{"formula": "TaN (10-10) (P-6m2)/NiSi (111) (Pnma) interface", "xc": "r2SCAN+rVV10", "work of separation [J m⁻²]": 2.28, "minimum atom–atom distance between film and substrate [Å]": 1.79, "contact potential difference [eV]": 0.902}